{"formula": "O vacancy in the vicinity of the a-SiO2/a-La2O3 interface", "case": "4.9 Å into the amorphous La2O3 from interface 2, at a site bonded to 4 La", "xc": "HSE", "remark": "one site in one model; shallow levels aren't counted; the defect moves or rebonds away from this site; a lower structure may be missing", "stable charge state at the VBM of amorphous La2O3 [e]": 2, "thermodynamically stable charge state for EF at the a-La2O3 CBM [e]": 0.00}